DFT results

Calculations on the Mg_Sc defect in double perovskite Ca2ScSbO6 (at the chemical potential limit most favorable to the defect) with r²SCAN with HSE06 band edges (remark: further charges may be stable) yield a formation energy E_f of the defect with charge +1 for a Fermi level at the top of the valence band of 0.68 eV, a formation energy E_f of the defect with charge 0 for a Fermi level at the top of the valence band of 1.10 eV and a formation energy E_f of the defect with charge -1 for a Fermi level at the top of the valence band of 2.20 eV. Calculations on the C_Sb defect in Ca5Al2Sb6 (No. 55) (Wyckoff position 4g (0.16, 0.82, 0), chemical potential limit giving the lowest defect formation energy) with r²SCAN+rVV10 with HSE06 band edges (remark: further charges may be stable) yield a formation energy E_f of the defect with charge -1 for a Fermi level at the top of the valence band of 3.27 eV. Calculations on the Se_P defect in BaP4Te2 (No. 62) (4c site at fractional coordinates (0.1, 0.25, 0.67), growth optimized for forming this defect) with r²SCAN+rVV10 with HSE06 band edges (remark: further charges may be stable) yield a formation energy E_f of the defect with charge +1 for a Fermi level at the top of the valence band of 0.40 eV, a formation energy E_f of the defect with charge 0 for a Fermi level at the top of the valence band of 1.42 eV and a formation energy E_f of the defect with charge -1 for a Fermi level at the top of the valence band of 2.35 eV. With r²SCAN+rVV10 with HSE06 band edges, we obtain for Li on Zn's site in HgZnTe2 (P-4m2) (in the growth that favours it most) a formation energy E_f of the defect with charge 0 for a Fermi level at the top of the valence band of 0.53 eV and a formation energy E_f of the defect with charge -1 for a Fermi level at the top of the valence band of 0.55 eV. With r²SCAN with HSE06 band edges, we obtain for the Vac_O defect in Tm3B5O12 (No. 53) (4h site at (0, 0.24, 0.93), under the most favorable growth conditions for the defect) (remark: further charges may be stable) a formation energy E_f of the defect with charge +2 for a Fermi level at the top of the valence band of -5.42 eV, a formation energy E_f of the defect with charge +1 for a Fermi level at the top of the valence band of -1.15 eV, a formation energy E_f of the defect with charge 0 for a Fermi level at the top of the valence band of 3.11 eV and a formation energy E_f of the defect with charge -1 for a Fermi level at the top of the valence band of 10.09 eV. Calculations on the Si_Ga defect in Ga2Te3 (No. 9) (Wyckoff position 4a at (0.03, 0.25, 0.5), chemical potentials most favourable to the defect) with r²SCAN+rVV10 with HSE06 band edges (remark: further charges may be stable) yield a formation energy E_f of the defect with charge +1 for a Fermi level at the top of the valence band of 0.14 eV, a formation energy E_f of the defect with charge 0 for a Fermi level at the top of the valence band of 1.19 eV and a formation energy E_f of the defect with charge -1 for a Fermi level at the top of the valence band of 2.11 eV. With r²SCAN+rVV10 with HSE06 band edges, we obtain for the O_Sb defect in Ba2MgBiSb (No. 36) (at the chemical potential limit most favorable to the defect) a formation energy E_f of the defect with charge +1 for a Fermi level at the top of the valence band of 1.88 eV. With r²SCAN with HSE06 band edges, we obtain for the H_i defect in SrCaNF (No. 160) (at the chemical potential limit most favorable to the defect) (remark: further charges may be stable) a formation energy E_f of the defect with charge +1 for a Fermi level at the top of the valence band of -1.18 eV and a formation energy E_f of the defect with charge -1 for a Fermi level at the top of the valence band of 2.55 eV.